| crystal | case | method | remark | defect-induced Si 2p BE shift without final-state effects (mean of 2 atoms 3.3 Å from the defect center) [eV] | defect-induced initial-state O 1s binding-energy shift averaged over 2 atoms 3.3 Å from the defect center (lower-valued of 2 site types at that distance) [eV] | initial-state O 1s BE shift due to the defect for the atom with the higher of 2 distinct values 3.3 Å from its center [eV] | change in initial-state O 1s binding energy caused by the defect at one atom 3.4 Å from its centre [eV] |
|---|---|---|---|---|---|---|---|
| SiO2 on 4H-SiC(1-100) | Si dangling bond (backed by three C) (charge -1; at the interface; nearest its centre are Si at 0.0 Å, C at 2.0 Å and C at 2.0 Å) in a stack | PBEsol on HSE06 geometries | atoms' shifts narrowly missed their lab check; one small model of the interface | -0.61 | -0.54 | -0.49 | -0.53 |